First-principles data

La₆Sr₂₁O₂₆ [Fm3̄m]; DFT-r2SCAN; spectral bandwidth of optical hyperbolicity: 0.00 eV; C*_ab: 19; CIELAB L*: 28; a* (CIE 1976 L*a*b*): 15; CIE 1976 colour parameter b*: -12; solar absorptance of a flat surface: 74 %
Al₂Pd₂Sr [I4/mmm]; DFT-r2SCAN; spectral bandwidth of optical hyperbolicity: 0.00 eV; C*_ab: 16; CIELAB L*: 89; a* (CIE 1976 L*a*b*): -4; CIE 1976 colour parameter b*: 16; lowest plasma energy E_p over electric-field directions: 5.48 eV
CaLaSiI3 [P-3m1]; DFT-r2SCAN; spectral bandwidth of optical hyperbolicity: 0.76 eV; ratio of the two largest principal plasma energies (smaller/larger): 0.97
Cu₂Ge [P6̄2m]; DFT-r2SCAN; spectral bandwidth of optical hyperbolicity: 0.00 eV; C*_ab: 8; CIELAB L*: 88; a* (CIE 1976 L*a*b*): -2; CIE 1976 colour parameter b*: 8; lowest plasma energy E_p over electric-field directions: 5.63 eV
Ga₂NiCu₅S₈ [Imm2]; DFT-r2SCAN; spectral bandwidth of optical hyperbolicity: 0.00 eV; C*_ab: 8; CIELAB L*: 45; a* (CIE 1976 L*a*b*): 5; CIE 1976 colour parameter b*: -7; lowest plasma energy E_p over electric-field directions: 1.68 eV
MgLi₇Te₂ [R3m]; r²SCAN+rVV10; spectral bandwidth of optical hyperbolicity: 0.72 eV; C*_ab: 13; CIELAB L*: 58; a* (CIE 1976 L*a*b*): 7; CIE 1976 colour parameter b*: 11; lowest plasma energy E_p over electric-field directions: 1.87 eV
Na12MgZn12In4Ge16 [I-43m]; DFT-r2SCAN; spectral bandwidth of optical hyperbolicity: 0.00 eV; C*_ab: 5; CIELAB L*: 78; a* (CIE 1976 L*a*b*): 5; CIE 1976 colour parameter b*: 1; lowest plasma energy E_p over electric-field directions: 1.89 eV
PdBa₂ [P4₂/mnm]; DFT-r2SCAN; spectral bandwidth of optical hyperbolicity: 0.00 eV; C*_ab: 24; CIELAB L*: 74; a* (CIE 1976 L*a*b*): 8; CIE 1976 colour parameter b*: 23; lowest plasma energy E_p over electric-field directions: 1.73 eV